DFT results

| crystal | symmetry | case | method | mean NN distance [Å] | slab thickness between the outermost nuclei [Å] | smallest interatomic separation [Å] |
|---|---|---|---|---|---|---|
| Ce2N2Se | P-3m1 | (11-20) surface, 5.8 Å film | HSE06 | 2.330 | 4.197 | 2.110 |
| tetragonal MgLaGa2Al | No. 119 | (100) facet, slab thickness = 8.6 Å | r2SCAN | 2.728 | 7.224 | 2.525 |
| orthorhombic ScAg2Zn | No. 63 | (001) facet, slab thickness = 9.2 Å | r2SCAN | 2.795 | 7.040 | 2.755 |
| α-iron disilicide | - | (001) facet, slab thickness = 10.2 Å | r2SCAN | 2.359 | 8.146 | 2.308 |